{"formula": "monoclinic Cl₆CrIn₂Na", "sg": "P2₁/c, No. 14", "xc": "r²SCAN+U+rVV10", "average volume per atom [Å³ per atom]": 24.7}
{"formula": "trigonal C₂Ga₂Mo₃Ti", "sg": "P3m1, No. 156", "xc": "r2SCAN meta-GGA", "mean atoms-in-molecules (AIM) basin volume for Ti [Å³]": 9.5, "mean atoms-in-molecules (AIM) basin volume for Mo [Å³]": 13.9, "mean atoms-in-molecules (AIM) basin volume for Ga [Å³]": 17.4, "mean atoms-in-molecules (AIM) basin volume for C [Å³]": 10.0}